First-principles data

formula, functional, remark, result
WSTe/PtSTe heterobilayer, r2SCAN+rVV10, -, binding energy 16.26 meV/Å²; spacing 3.997 Å; interface dipole -0.115 eV
TaPd3 contact to 3C-SiC(110), r2SCAN with HSE06 band edges, this method failed its lab check, electron barrier 0.84 eV; hole barrier 1.38 eV
amorphous La0.8Mg0.2O1.4/4H-SiC interface, dielectric-dependent PBE0, a learned potential made the glass, calculated insulator gap 5.192 eV
TiAlN2(001) [rock salt (100)] grown on Ba2CaWO6(001), r2SCAN+rVV10, -, shortest distance across 1.97 Å; interface dipole -1.84 eV
SiC(110) [F-43m] grown on SrTiO3(110), r2SCAN+rVV10, -, work of separation 2.33 J/m²; shortest distance across 1.70 Å; interface dipole 2.13 eV
Zr(0001) grown on TiSi2(010) [Fddd], r2SCAN+rVV10, -, work of separation 3.53 J/m²; shortest distance across 2.62 Å; contact potential 0.02 eV
ZrB2(10-11) grown on AlInP2(112) [zincblende (110)], r2SCAN+rVV10, this method failed a lab check: work of separation, work of separation 1.95 J/m²
Rh(111)/SrIn2P2(0001) stack, r2SCAN+rVV10 with HSE06 band edges, this method failed a lab check: a barrier's change between two metals on one substrate, electron barrier 1.09 eV; hole barrier -0.09 eV
BeAl2O4(100) (olivine structure) with an Al3Sc(111) overlayer, r2SCAN+rVV10, -, spacing 1.86 Å
Cu3Au(111) grown on LaRu2(111), r2SCAN+rVV10, -, work of separation 2.60 J/m²; shortest distance across 2.66 Å; contact potential 2.05 eV
"largely disordered Tl3Mg gate electrode on amorphous ZrO2, with 7 interfacial O atoms per nm²", r2SCAN, a learned potential made the glass, work function of the parted electrode 4.228 eV
SrO(001) (rock salt structure) with a Cu3Au(111) overlayer, r2SCAN+rVV10 with HSE06 band edges, -, electron barrier 2.70 eV